Simulation summary

gaseous ZrCpH2, name: (cyclopentadienyl)dihydridozirconium by binary-encounter-Bethe (BEB) theory on Hartree-Fock orbitals with an ωB97M-V threshold (remark: not checked against measurements; Hartree-Fock's electronic state may differ from DFT's) → electron-impact ionization rate coefficient (Maxwellian electrons, kT = 2 eV) 1.2e-15 m³/s, electron-impact ionization rate coefficient (Maxwellian electrons, kT = 3 eV) 6.4e-15 m³/s, electron-impact ionization rate coefficient (Maxwellian electrons, kT = 5 eV) 3.2e-14 m³/s, electron-impact ionization rate coefficient (Maxwellian electrons, kT = 10 eV) 1.3e-13 m³/s
gaseous B(OiPr)3, name: triisopropoxyborane by binary-encounter-Bethe (BEB) theory on Hartree-Fock orbitals with an ωB97M-V threshold (remark: not checked against measurements) → electron-impact ionization rate coefficient (Maxwellian electrons, kT = 2 eV) 3.5e-16 m³/s, electron-impact ionization rate coefficient (Maxwellian electrons, kT = 3 eV) 3.5e-15 m³/s, electron-impact ionization rate coefficient (Maxwellian electrons, kT = 5 eV) 2.8e-14 m³/s, electron-impact ionization rate coefficient (Maxwellian electrons, kT = 10 eV) 1.7e-13 m³/s
gaseous Si(OEt)4, name: tetraethoxysilane (TEOS) by binary-encounter-Bethe (BEB) theory on Hartree-Fock orbitals with an ωB97M-V threshold (remark: not checked against measurements) → electron-impact ionization rate coefficient (Maxwellian electrons, kT = 2 eV) 3.4e-16 m³/s, electron-impact ionization rate coefficient (Maxwellian electrons, kT = 3 eV) 3.5e-15 m³/s, electron-impact ionization rate coefficient (Maxwellian electrons, kT = 5 eV) 2.8e-14 m³/s, electron-impact ionization rate coefficient (Maxwellian electrons, kT = 10 eV) 1.7e-13 m³/s
gaseous Rh(MeCp)(C2H4), name: (ethylene)(methylcyclopentadienyl)rhodium by binary-encounter-Bethe (BEB) theory on Hartree-Fock orbitals with an ωB97M-V threshold (remark: not checked against measurements; Hartree-Fock's electronic state may differ from DFT's) → electron-impact ionization rate coefficient (Maxwellian electrons, kT = 2 eV) 1.4e-15 m³/s, electron-impact ionization rate coefficient (Maxwellian electrons, kT = 3 eV) 7.6e-15 m³/s, electron-impact ionization rate coefficient (Maxwellian electrons, kT = 5 eV) 3.9e-14 m³/s, electron-impact ionization rate coefficient (Maxwellian electrons, kT = 10 eV) 1.8e-13 m³/s
gaseous HOCO, name: hydroxyformyl radical by binary-encounter-Bethe (BEB) theory on Hartree-Fock orbitals with an ωB97M-V threshold (remark: not checked against measurements) → electron-impact ionization rate coefficient (Maxwellian electrons, kT = 2 eV) 4.6e-17 m³/s, electron-impact ionization rate coefficient (Maxwellian electrons, kT = 3 eV) 4.2e-16 m³/s, electron-impact ionization rate coefficient (Maxwellian electrons, kT = 5 eV) 3.3e-15 m³/s, electron-impact ionization rate coefficient (Maxwellian electrons, kT = 10 eV) 2.2e-14 m³/s
gaseous P2H4, name: diphosphane by binary-encounter-Bethe (BEB) theory on Hartree-Fock orbitals with an ωB97M-V threshold (remark: not checked against measurements) → electron-impact ionization rate coefficient (Maxwellian electrons, kT = 2 eV) 3.5e-16 m³/s, electron-impact ionization rate coefficient (Maxwellian electrons, kT = 3 eV) 2.7e-15 m³/s, electron-impact ionization rate coefficient (Maxwellian electrons, kT = 5 eV) 1.6e-14 m³/s, electron-impact ionization rate coefficient (Maxwellian electrons, kT = 10 eV) 7.3e-14 m³/s
gaseous AlMe(iPr), name: isopropyl(methyl)aluminium by binary-encounter-Bethe (BEB) theory on Hartree-Fock orbitals with an ωB97M-V threshold (remark: not checked against measurements) → electron-impact ionization rate coefficient (Maxwellian electrons, kT = 2 eV) 1.1e-15 m³/s, electron-impact ionization rate coefficient (Maxwellian electrons, kT = 3 eV) 5.5e-15 m³/s, electron-impact ionization rate coefficient (Maxwellian electrons, kT = 5 eV) 2.7e-14 m³/s, electron-impact ionization rate coefficient (Maxwellian electrons, kT = 10 eV) 1.2e-13 m³/s
gaseous HfI4, name: hafnium tetraiodide by binary-encounter-Bethe (BEB) theory on Hartree-Fock orbitals with an ωB97M-V threshold (remark: not checked against measurements; Hartree-Fock's electronic state may differ from DFT's) → electron-impact ionization rate coefficient (Maxwellian electrons, kT = 2 eV) 1.2e-15 m³/s, electron-impact ionization rate coefficient (Maxwellian electrons, kT = 3 eV) 8.7e-15 m³/s, electron-impact ionization rate coefficient (Maxwellian electrons, kT = 5 eV) 5e-14 m³/s, electron-impact ionization rate coefficient (Maxwellian electrons, kT = 10 eV) 2.2e-13 m³/s